First-principles data

A surface N atom (bonded to 2 H and 2 Si; donating 2 H bonds to O; 1.3 Å below the adsorbate-free surface's top heavy atom) beside intact adsorbed ZrCl4 on β-Si3N4(0001) (6.0 OH/nm², 6.0 NH/nm²) (coverage 0.67 per nm²) was studied in r²SCAN ΔSCF on r²SCAN+rVV10 geometries (remark: its lab check passed, but had no case like this; the surface is metastable, as it has a lower form; a bond of the surface opens), where its N 1s binding energy (referenced to the vacuum level of the adsorbate-free surface, calibrated to one measured line) equals 405.85 eV, its N 1s core-level shift with respect to the substrate line equals 3.02 eV, its N 1s core-level shift excluding final-state screening, relative to the same line of the substrate equals 2.39 eV and its N 1s core-level shift from the substrate line (final-state part only) equals 0.63 eV.